Calculated properties

## homogeneous gas reaction in which NiCl₂ and SiH₂I₂ swap ligands to yield NiClI and SiH₂ClI
transition-state theory with Eckart tunneling on ωB97M-V//ωB97X-D3(BJ) results
remark: not checked against measurements
decadic logarithm of the reaction rate constant in cm³ per molecule per second at 100 °C in the high-pressure limit: -15.6
decadic logarithm of the reaction rate constant in cm³ per molecule per second at 200 °C in the high-pressure limit: -15.3
decadic logarithm of the reaction rate constant in cm³ per molecule per second at 300 °C in the high-pressure limit: -15.0
decadic logarithm of the reaction rate constant in cm³ per molecule per second at 400 °C in the high-pressure limit: -14.9

## GB diffusion of As in the Σ5 (310)[001] symmetric tilt GB of fcc Rh
r²SCAN results
remark: this method missed its lab check
substitutional arsenic energy relative to the most stable arsenic state there: 0.00 eV
E(As_Rh + V_Rh pair) − E(most stable As state there): 0.93 eV
excess energy of interstitial or interstitialcy As over the most favorable As state there: 0.30 eV

## Ga-Zn-O in the amorphous phase (Ga:Zn at. ratio 5:1), O atom (bonded to 3 Ga; 2.94 Å from the defect) at an O vacancy with two H 2.7 and 4.2 Å away (charge +2; as one H on metal and a hydroxyl; the missing O was bonded to 3 Ga; the metals nearest to the vacant site are Ga at 2.0 Å, Ga at 2.1 Å, Ga at 2.4 Å, Ga at 2.8 Å and Ga at 3.4 Å)
HSE06 on r²SCAN geometries results
remark: such values missed their lab check; a learned potential made the glass
¹⁷O C_Q: 5.70 MHz

## monoclinic zirconium dioxide (P2₁/c, no. 14), Ca on the Zr site, charge -1, spin 1/2, about C1 symmetry, nucleus: O with 3 Zr at 2.04 to 2.18 Å, 2.75 Å from the atom with the most spin
PBEsol on HSE06 geometries results
remark: this charge is never the stable one
¹⁷O isotropic hyperfine coupling constant: -5.88 MHz
anisotropic part b of the ¹⁷O hyperfine interaction (A∥ = a_iso + 2b): -13.4 MHz
¹⁷O CQ: -1.50 MHz
net spin within the atom's Voronoi cell: 0.086 electrons

## Ca segregated to the Σ3(110) twist grain boundary of bcc Mo, substituted for Mo where the boundary is most open, one solute atom per 0.84 nm² of grain boundary
r²SCAN results
remark: this method missed its lab check
segregation energy relative to a substitutional site in bulk Mo (negative = favorable segregation): 0.03 eV

## NiSi (nickel monosilicide) (Pnma, no. 62), unsupported (010) film with a thickness of 3 nm, made, slab of 18 atomic layers, ordered H adlayer (3.5 atoms/nm²) on the top surface
RPBE on rescaled r²SCAN geometries results
remark: not checked against measurements
hydrogen adsorption energy ΔE_ads per adatom (referenced to ½ H₂, negative if favorable, without zero-point correction): -0.36 eV

## Re(0001) with 3.8×10¹⁴ cm⁻² Br adsorbed on the terrace, etch step *ReBr3 + *Br → ReBr4(g) (the Re is an adatom, and takes Br from the terrace), lateral cell area of 1.05 nm²
r²SCAN+rVV10 results
remark: not checked against measurements; a structure isn't fully relaxed; other bonds change too
Ea: 0.33 eV

## polar orthorhombic (Pca21) Hf₀.₇₅Zr₀.₂₅O₂ with Al on 6.25% of the cation sites and compensating vacancies on 1.56% of the O sites, unstressed, a single quasi-random Hf₂₃Zr₇Al₂O₆₃ supercell, uniform P reversal in which polar and spacer layers trade places
r²SCAN results
remark: not checked against measurements
activation barrier for ferroelectric switching: 44.9 meV per formula unit
E_reversed − E_initial (dopants fixed in place): 21.5 meV per formula unit
switched charge density along c divided by two (Ps): 40.2 μC/cm2

## In-Zn-O in the amorphous phase (In:Zn at. ratio 2:1), Zn atom (bonded to 4 O; 2.49 Å from the defect) at interstitial H (charge -1; as a hydroxyl; nearest metals In at 2.5 Å, Zn at 2.5 Å, In at 2.6 Å, In at 2.7 Å and In at 3.0 Å)
r²SCAN results
remark: such values missed their lab check; a learned potential made the glass; it may ionize in a larger cell; metals trap two of the electrons, and in HSE06 such forms are almost never as stable as charge +1
zinc-67 quadrupolar coupling C_Q: 14.4 MHz
asymmetry parameter of the nuclear quadrupole interaction: 0.66

## decomposition of surface-bound NH₃ to surface-bound NH₂ and H on Ru(0001) with 3.9 coadsorbed C₂H₅ per nm², simulation cell of 1.02 nm² in the surface plane
rev-vdW-DF2 results
transition-state N–H bond length for the bond being broken: 1.55 Å
TS imaginary mode frequency with a frozen slab (absolute value): 1089 1/cm
Bader charge on the adsorbate in the transition state (net): -0.28 e
ΔZPE‡ (forward): -0.26 eV

## wurtzite aluminum nitride, O on the N site complexed with Si on the Al site, Q = -1, S = 1/2, point group ~Cs
DD-PBE0 on HSE06 geometries results
total aluminum spin population: 0.42 electrons
total nitrogen spin population: 0.30 electrons
total oxygen spin population: 0.02 electrons
total silicon spin population: 0.26 electrons

## pre-reaction adduct of the vapor-phase abstraction Zr(N(CH₃)₂)4 + CH₃ → Zr(CH₃NCH₂)(N(CH₃)₂)3 + CH₄, S = 1/2
PBE0-D3(BJ)//ωB97X-D3(BJ) results
remark: not checked against measurements
ΔH(298 K) relative to separated reactants: -9.3 kJ/mol

## gaseous Rh(Me-amd)(cod), name: (1,5-cyclooctadiene)(N,N'-dimethylacetamidinato)rhodium
G0W0@ωB97X-D3(BJ)//ωB97X-D3(BJ) results
remark: not checked against measurements
binding energy of occupied level 25, counted from the highest, with levels of like energy grouped: 19.2 eV
binding energy of occupied level 26, counted from the highest, with levels of like energy grouped: 20.9 eV
binding energy of occupied level 27, counted from the highest, with levels of like energy grouped: 21.1 eV
binding energy of occupied level 28, counted from the highest, with levels of like energy grouped: 21.8 eV
binding energy of occupied level 29, counted from the highest, with levels of like energy grouped: 22.7 eV
binding energy of occupied level 30, counted from the highest, with levels of like energy grouped: 23.7 eV

## amorphous In-Ga-Zn oxide (In:Ga:Zn = 1:2:1), O atom (bonded to 2 In and 2 Ga; 3.90 Å from the defect) at interstitial H (charge +1; as a hydroxyl; nearest metals Zn at 2.4 Å, Ga at 2.4 Å, In at 2.6 Å, In at 2.6 Å and In at 2.7 Å)
LAK on r²SCAN geometries results
remark: such values missed their lab check; a learned potential made the glass
¹⁷O C_Q: 4.25 MHz

## BiSbTe3 (P2/m), interstitial P, an ordered alloy, with the pure elements as reservoirs
rev-vdW-DF2 with HSE06 band edges results
remark: an unsure finite-size correction; a lower state may be missing; not checked against measurements
E_form (EF at midgap): 1.82 eV
lowest-formation-energy charge state at midgap: -1 e

## bare (100)-oriented germanium surface with asymmetric dimers in a primitive (2×2) pattern, surface Ge atom (bonded to 3 Ge, and to Co of the adsorbate; 0.5 Å below the adsorbate-free surface's top heavy atom) beside intact adsorbed CoCp(CO)2, θ = 0.78 nm⁻²
HSE06 ΔSCF on r²SCAN+rVV10 geometries results
remark: its lab check passed, but had no case like this; a 3p hole stands in for the 3d one
Ge 3d5/2 binding energy (referenced to the vacuum level of the adsorbate-free surface, calibrated to one measured line): 33.95 eV
Ge 3d5/2 chemical shift referenced to the substrate's own Ge 3d5/2 line: 0.13 eV

## zinc-blende CdTe (F-43m), Si on Cd's site
HSE results
remark: a charge may not be stable
ZPL energy for hole capture by the +1 charge state: 1.00 eV
relaxation energy for hole capture in charge state +1: 0.46 eV
mean energy of the phonons coupled to hole capture by a centre of charge +1: 15 meV
S (Huang–Rhys, lower bound) for h⁺ capture at q = +1: 31.1
classical nonradiative hole-trapping barrier (defect charge +1 before capture): 0.16 eV
peak emission energy Eem for hole capture at charge +1 (if radiative): 0.54 eV

## hydroxylated wurtzite ZnO(10-10), with 3.0 terminal OH, 3.0 bridging OH and 3.0 H2O per nm², reaction O-H* + SiH2Cl2 → O-SiH2Cl* + HCl (first ligand exchange), 1.34 nm² cell
r²SCAN+rVV10 results
zero-point correction to Ea from the adsorbed state: -0.03 eV
ΔE_ZPE of the TS with respect to the separated reactants: 0.03 eV
ZPE(adsorbed state before reaction) − ZPE(separated reactants): 0.06 eV
zero-point energy correction to the reaction energy from the separated reactants to the separated products: -0.11 eV

## amorphous In-Zn oxide (In:Zn = 5:1), In atom (bonded to 4 O and 1 H; to 5 O without the defect; 2.01 Å from the defect) at an O vacancy with one H 3.4 Å away (charge -1; as H on metal; the missing O was bonded to 3 In and 1 Zn; the metals nearest to the vacant site are In at 1.7 Å, In at 2.0 Å, In at 2.4 Å, In at 2.5 Å and Zn at 3.7 Å)
r²SCAN results
remark: such values missed their lab check, which had only other elements; a learned potential made the glass; the structure isn't a minimum in HSE06; it may ionize in a larger cell; metals trap two of the electrons, and in HSE06 such forms are almost never as stable as charge +1
QCC C_Q for In-115: 134 MHz
asymmetry parameter of the nuclear quadrupole interaction: 0.69

## HF* → F* + H* on Al-terminated Al₃Ta(110) with 17.2 F/nm² preadsorbed, simulation cell of 1.4 nm² in the surface plane
rev-vdW-DF2 results
remark: this method missed its lab check on clean surfaces' barriers; the layer has a lower arrangement that the search missed; the surface itself rearranges; counts from the reactant's rearranged layer; the top may be too high, as its layer is in a higher form than the reactant's; may include a further rebuilding of the surface; the layer is metastable
TS energy vs. gas-phase reactant: 0.67 eV

## elementary step SiH₂I₂* → SiH₂I* + I* on the Si-precovered (7.6 per nm²) Si-terminated IrSi(011) surface, axes b < a < c, simulation cell of 1.57 nm² in the surface plane
RPBE//rev-vdW-DF2 results
remark: DFT didn't follow the whole path; the reactant is unbound in this method, so this means little
reaction barrier measured from the adsorbed reactant: 0.24 eV

## a single Mn adatom on Ir(111) under 1.5% of biaxial tension
r²SCAN+rVV10 results
shortest distance to an Ir atom at the transition state of the lowest-barrier hop: 2.46 Å
zTS − z_top(clean) for the lowest-barrier hop: 1.99 Å
Bader partial charge at the lowest-barrier hop's transition state: 0.82 e
magnitude of the Hirshfeld atomic spin population N↑ − N↓ of the adatom at the easiest hop's saddle point: 4.51 μB

## O vacancy with added SH near the interface of amorphous SiO₂ on amorphous InGaZnO₄, distance from interface 1 into the amorphous InGaZnO₄: 0.8 Å
TASK results
remark: one site in one model; shallow levels aren't counted; the passivant doesn't stay bonded at the defect; includes a wider rearrangement of the stack; a more oxidized form may be more stable
stable charge state at the a-InGaZnO₄ VBM: 6 e
charge state of lowest formation energy at the conduction band minimum of amorphous InGaZnO₄: 1 e

## ZrSi₂ (zirconium disilicide) (Cmcm, no. 63), C bound to the Zr vacancy, C coordinated by 3 Si and 1 Zr, vacancy formation energy included, C from CH₄ releasing H₂, removed Zr referenced to elemental Zr
PBEsol on rescaled r²SCAN geometries results
remark: not checked against measurements
energy of solution ΔE_sol (ZPE not included): 6.66 eV
solution energy including r2SCAN zero-point energy: 6.13 eV